DFT results

formula  case  theory  remark  quadrupole coupling C_Q of ¹¹⁵In [MHz]  field-gradient asymmetry η
reduced-density amorphous InGaZnO$_{4}$ (ρ = 4.75 g cm⁻³)  In atom (with a share of the trapped electrons; neighbours O at 2.09, 2.15 and 2.18 Å; nearest metal Zn at 2.79 Å; 1.62 Å from the defect) at an O vacancy (charge 0; the missing O was bonded to 1 In, 1 Ga and 1 Zn; nearest metals In at 1.6 Å, Ga at 1.7 Å, Zn at 1.8 Å, In at 3.7 Å and Zn at 4.0 Å)  HSE06 on r2SCAN geometries  such values missed their lab check, which had only other elements; a learned potential made the glass; the sign means little, as η is near 1  -377  0.96